Simulation summary

Calculations on C on Ge's site next to N on Ge's site in diamond-cubic Ge (Fd-3m) (at the measured lattice, charge -2, spin 1/2, about C1 symmetry, nucleus: Ge with 3 Ge at 2.49 to 2.53 Å, with the most spin) with PBEsol on HSE06 geometries (remark: probably depends on the cell's size) yield a net spin on the atom (in its Voronoi cell) of 0.127 electrons.
With HSE06, we obtain for W on Si's site in 3C-SiC (F-43m) (3C polytype, charge 0, spin 1, about Td symmetry, nucleus: Si with 4 C at 1.89 Å, 4.36 Å from the atom with the most spin, mean of 6 alike) a net spin on the atom (in its Voronoi cell) of 0.001 electrons.
Calculations on the complex formed by Sn replacing Hf and Si replacing Hf (Sn_Hf–Si_Hf) in baddeleyite-type HfO₂ (charge -1, spin 1/2, about C1 symmetry, nucleus: Si with 4 O at 1.65 to 1.72 Å, part of the defect, 3.92 Å from the atom with the most spin) with PBEsol on HSE06 geometries (remark: this charge is never the stable one) yield a net spin on the atom (in its Voronoi cell) of 0.010 electrons.
With HSE06, we obtain for In replacing Sn (In_Sn) in rutile SnO₂ (charge +1, spin 1, about C2v symmetry, nucleus: Sn with 6 O at 2.04 to 2.07 Å, 4.76 Å from the atom with the most spin, mean of 2 alike) a net spin on the atom (in its Voronoi cell) of 0.000 electrons.
Calculations on the complex formed by W replacing Hf and La replacing Zr (W_Hf–La_Zr) in HfZrO₄ (Pc) (polar orthorhombic phase, Hf and Zr in alternate (001) planes, charge -3, spin 1, about C1 symmetry, nucleus: Hf with 7 O at 2.06 to 2.24 Å, 3.34 Å from the atom with the most spin) with DD-PBE0 on HSE06 geometries yield a net spin on the atom (in its Voronoi cell) of 0.019 electrons.
Calculations on In on Si's site next to interstitial Cr in diamond cubic Si (Fd-3m) (charge +1, spin 2, about Cs symmetry, nucleus: Si with 3 Si at 2.34 to 2.36 Å, 1 In at 2.67 Å and 1 Cr at 2.71 Å, 2.71 Å from the atom with the most spin, mean of 2 alike) with PBEsol on HSE06 geometries yield a net spin on the atom (in its Voronoi cell) of 0.019 electrons.
Calculations on Hf on Al's site next to a vacancy of Al in wurtzite AlN (P63mc) (charge -1, spin 1/2, about C1 symmetry, nucleus: Hf with 5 N at 1.93 to 2.54 Å, part of the defect, 4.3 Å from the atom with the most spin) with HSE06 yield a net spin on the atom (in its Voronoi cell) of 0.001 electrons and a net d spin on the atom (in its PAW sphere) of 0.001 electrons.